DFT results

| Crystal | Case | Functional | Remark | Result |
|---|---|---|---|---|
| gas-phase dissociative electron attachment e⁻ + VCpF → VF⁻ + Cp | - | B2GP-PLYP-D3(BJ)//ωB97X-D3(BJ) | not checked against measurements | thermodynamic energy threshold E_thr at 0 K 3.76 eV |
| amorphous Ga2O3 | O atom (neighbours Ga at 1.87 Å (which has 4 O), Ga at 1.91 Å (3 O), Ga at 1.95 Å (5 O); 3.55 Å from the defect) at an O vacancy (charge 0; the missing O was bonded to 4 Ga; nearest metals Ga at 2.0 Å, Ga at 2.1 Å, Ga at 2.3 Å, Ga at 2.3 Å and Ga at 3.1 Å), 1 eV broadening, energy scale calibrated to ZnO's measured peak | r2SCAN with half a core hole | not checked against measurements; a learned potential made the glass | absolute height of the 1st of 2 peaks in the oxygen K-edge absorption spectrum 1.30 Mb; O K-edge XANES peak height (absolute cross section, 2nd of 2 peaks) 0.94 Mb |